Ca2GdO3 (space group No. 164) was studied in MACE-MPA-0 (machine-learned potential) (remark: not the ground state; without LO-TO splitting), where its highest optical phonon frequency at Γ equals 362 cm⁻¹.
WC-type ruthenium monoboride ((11-20) biaxial strain, ε = +3.6%) was studied in r2SCAN meta-GGA (remark: without LO-TO splitting), where its highest optical phonon frequency at Γ equals 493 cm⁻¹.
ordered Na0.5Li1.5BF5 (space group No. 12) ((001) biaxial strain, ε = +0.5%) was studied in r2SCAN meta-GGA (remark: without LO-TO splitting), where its highest optical phonon frequency at Γ equals 1094 cm⁻¹.
Within SevenNet-l3i5 (machine-learned potential), AsNiTe (space group No. 31) (remark: without LO-TO splitting) is found to have a highest optical phonon frequency at Γ of 231 cm⁻¹.
Within GGA-PBEsol, hexagonal Na3Sb (space group P63/mmc) (remark: without LO-TO splitting) is found to have a highest optical phonon frequency at Γ of 204 cm⁻¹.
ordered Hg0.375Cd0.625S0.625Se0.375 (space group No. 156) was studied in Stillinger-Weber (force field) (remark: without LO-TO splitting), where its highest optical phonon frequency at Γ equals 368 cm⁻¹.
CsKLiSb (space group R3m) was studied in PET-OMat-S (machine-learned potential) (remark: without LO-TO splitting), where its highest optical phonon frequency at Γ equals 230 cm⁻¹.
Within PET-MAD-S 1.6 (machine-learned potential), Pb3Se4Sn2Te (space group No. 160) (+4.5% shear, axes [0001] and [1-100]) (remark: without LO-TO splitting) is found to have a highest optical phonon frequency at Γ of 167 cm⁻¹.